## trigonal barium disilicide in P-3m1, trigonal
r2SCAN results
density of states within about 0.2 eV of the Fermi level: 0.276 states/eV per atom
mean Fermi velocity: 5.710 10⁵ m/s

## LaCoP<sub>3</sub> in C2/m, monoclinic
PBEsol results
density of states within about 0.2 eV of the Fermi level: 0.613 states/eV per atom
spin polarisation near the Fermi level: 0.33 %
largest spin moment on one atom: 0.450 μB

## PtNiGeSi in Pmn21, -0.8% uniaxial strain along [001]
PBE results
density of states within about 0.2 eV of the Fermi level: 0.265 states/eV per atom

## SrCaRu2O6 in I-42m, at 12 GPa
PBE results
density of states within about 0.2 eV of the Fermi level: 0.596 states/eV per atom
spin polarisation near the Fermi level: -16.90 %
largest spin moment on one atom: 0.998 μB

## Ti3TaIrCu5 in Amm2, at 8 GPa
LAK results
density of states within about 0.2 eV of the Fermi level: 0.423 states/eV per atom

## ordered NbAs<sub>0.25</sub>P<sub>0.75</sub> in C2, monoclinic, [001], [010] shear strain component = +4.5%
LDA results
remark: doubtful
density of states within about 0.2 eV of the Fermi level: 0.109 states/eV per atom

## copper(II) oxide (CuO) in P4/nmm, tetragonal
PBEsol results
density of states within about 0.2 eV of the Fermi level: 0.507 states/eV per atom
mean Fermi velocity: 4.724 10⁵ m/s

## Hf<sub>2</sub>TiCN<sub>2</sub> in Imm2, orthorhombic, +2.25% isotropic strain within the (001) plane
PBEsol results
density of states within about 0.2 eV of the Fermi level: 0.320 states/eV per atom
energy relative to the unstrained cell: 18.90 meV/atom
mean in-plane stress, positive in tension: 12.26 GPa

## MnFe in P4/mmm, tetragonal, -4.5% isotropic strain within the (100) plane
PBEsol results
remark: doubtful
density of states within about 0.2 eV of the Fermi level: 1.454 states/eV per atom
mean Fermi velocity: 3.414 10⁵ m/s
energy relative to the unstrained cell: 95.82 meV/atom
mean in-plane stress, positive in tension: -35.65 GPa

## half-Heusler NiZnSb
r2SCAN results
density of states within about 0.2 eV of the Fermi level: 0.361 states/eV per atom
mean Fermi velocity: 8.869 10⁵ m/s

## Co4InAlB4 in Cmmm
PBEsol results
density of states within about 0.2 eV of the Fermi level: 0.602 states/eV per atom

## In<sub>4</sub>PAsSb<sub>2</sub> in R3m, rhombohedral, -1.5% (0001) biaxial strain, out-of-plane dimension fixed
PBE results
remark: doubtful
density of states within about 0.2 eV of the Fermi level: 0.047 states/eV per atom

## WMoN2 in Pmm2, +0.5% biaxial strain in the (010) plane
PBE+SOC results
density of states within about 0.2 eV of the Fermi level: 0.515 states/eV per atom
mean Fermi velocity: 5.418 10⁵ m/s

## C15 HfNi2 in Fd-3m
PBEsol results
density of states within about 0.2 eV of the Fermi level: 0.646 states/eV per atom
shear modulus (Hill average): 93.25 GPa
Young's modulus (Hill average): 241.7 GPa
elastic constant C44: 101.3 GPa
transverse speed of sound in a polycrystal: 2.751 km/s
elastic Debye temperature: 386.0 K

## B2 NiGa, constrained to the NiAl lattice
revPBE results
density of states within about 0.2 eV of the Fermi level: 0.447 states/eV per atom
mean Fermi velocity: 7.132 10⁵ m/s
largest spin moment on one atom: 0.000 μB

## Pt<sub>2</sub>AgZn in Pmmm, orthorhombic, +1% isotropic strain within the (100) plane
WC results
density of states within about 0.2 eV of the Fermi level: 0.354 states/eV per atom
mean Fermi velocity: 7.837 10⁵ m/s

## HfWCN in R3m, rhombohedral
rev-vdW-DF2 results
density of states within about 0.2 eV of the Fermi level: 0.316 states/eV per atom
mean Fermi velocity: 6.272 10⁵ m/s

## Ta2VC3 in I4/mmm, +0.75% biaxial strain in the (001) plane
PBE results
density of states within about 0.2 eV of the Fermi level: 0.414 states/eV per atom
energy relative to the unstrained cell: 2.964 meV/atom
mean in-plane stress, positive in tension: 5.670 GPa

## Ta<sub>2</sub>Nb<sub>2</sub>AsP<sub>3</sub> in Pmm2, orthorhombic, +1.2% [100] uniaxial strain
r2SCAN+rVV10 results
remark: doubtful: the k-mesh, or the interpolation on it, may be too coarse
density of states within about 0.2 eV of the Fermi level: 0.106 states/eV per atom

## AuSbS<sub>2</sub> in R-3m, rhombohedral
PBEsol results
density of states within about 0.2 eV of the Fermi level: 0.298 states/eV per atom
mean Fermi velocity: 6.624 10⁵ m/s

## Ba<sub>3</sub>C in P6<sub>3</sub>/mcm, hexagonal, -1% isotropic strain within the (0001) plane
RPBE results
density of states within about 0.2 eV of the Fermi level: 0.713 states/eV per atom
energy relative to the unstrained cell: 0.879 meV/atom
mean in-plane stress, positive in tension: -0.329 GPa

## CdHgSe2 in P4/mmm, started as Amm2
PBEsol results
density of states within about 0.2 eV of the Fermi level: 0.331 states/eV per atom
mean Fermi velocity: 6.035 10⁵ m/s
energy relative to the P4/mmm structure: 0.00 meV/atom

## SnSi<sub>2</sub>CGe<sub>2</sub> in Imm2, orthorhombic, [001], [100] shear strain component = +4.5%
WC results
density of states within about 0.2 eV of the Fermi level: 0.218 states/eV per atom
energy relative to the unstrained cell: 5.449 meV/atom
shear stress: 2.121 GPa

## ordered W<sub>0.8</sub>Mo<sub>0.2</sub> in R-3m, rhombohedral
rSCAN results
density of states within about 0.2 eV of the Fermi level: 0.414 states/eV per atom